DFT results

wurtzite gallium antimonide / DFT-PBEsol / lowest zone-center optical phonon frequency (negative if imaginary): 37.04 cm-1
rhombohedral Al<sub>2</sub>PAs (R3m, No. 160), -2.4% biaxial strain in the (0001) plane / PET-MAD-S 1.6 (machine-learned potential) / lowest zone-center optical phonon frequency (negative if imaginary): 89.08 cm-1
Hg3STe2 (P3m1), +0.75% uniaxial strain along [0001] / DFT-PBEsol / lowest zone-center optical phonon frequency (negative if imaginary): 18.49 cm-1
rhombohedral InGaP<sub>2</sub> (R3m, No. 160), on the lattice of InGaAs2 / PBE+D3(BJ) / lowest zone-center optical phonon frequency (negative if imaginary): 69.56 cm-1
TiSiO4 (Cmmm), +0.8% biaxial strain in the (001) plane / DFT-PBE / lowest zone-center optical phonon frequency (negative if imaginary): -63.21 cm-1
orthorhombic Nb<sub>2</sub>S<sub>5</sub> (Pmm2, No. 25) / MACE-MPA-0 (machine-learned potential) / lowest zone-center optical phonon frequency (negative if imaginary): -71.37 cm-1
GaP (P63mc), on the lattice of GaAs / SevenNet-l3i5+D3(BJ) (machine-learned potential) / lowest zone-center optical phonon frequency (negative if imaginary): 91.17 cm-1
ScNbO4 (P-4m2) / PET-OMat-S (machine-learned potential) / lowest zone-center optical phonon frequency (negative if imaginary): -130.4 cm-1
tetragonal lead titanate (P4mm, No. 99), +2.4% uniaxial strain along [110], other dimensions held / DFT-PBEsol / lowest zone-center optical phonon frequency (negative if imaginary): 78.59 cm-1 / mean electronic dielectric constant ε<sub>∞</sub>: 7.106 / n<sub>∞</sub> (orientational average): 2.666 [experiment: unstrained PbTiO3 (P4mm): electronic permittivity 7 (300 K); unstrained PbTiO3 (tetragonal, P4mm): refractive index 2.75 (at 589 nm)]
rock-salt TiN (Fm-3m), +2% biaxial strain in the (001) plane / DFT (LDA) / lowest zone-center optical phonon frequency (negative if imaginary): 490.3 cm-1
tetragonal magnesium metaphosphate (P4<sub>2</sub>/mnm, No. 136) / DFT-PBEsol / lowest zone-center optical phonon frequency (negative if imaginary): 125.0 cm-1 / mean electronic dielectric constant ε<sub>∞</sub>: 3.738 / n<sub>∞</sub> (orientational average): 1.933 / Δn (n<sub>e</sub> − n<sub>o</sub>): 0.047 [experiment: MgP2O6 (amorphous): refractive index 1.4974 (at 546.1 nm)]
ZrSiC2 (R3m) / PET-OMAD-S+D3(BJ) (machine-learned potential) / lowest zone-center optical phonon frequency (negative if imaginary): 138.3 cm-1